| Compound | Symmetry | Functional | Result |
|---|---|---|---|
| La4InBiN | Cmcm | r²SCAN+rVV10 | nearest neighbours (La–N) 2.38 Å; nearest neighbours (La–In) 3.21 Å; nearest neighbours (La–Bi) 3.46 Å |
| Zr2Pt2Zn | P4/mbm | r2SCAN | mean Bader basin volume (Zr) 13.6 Å³; mean Bader basin volume (Pt) 24.1 Å³; mean Bader basin volume (Zn) 18.0 Å³ |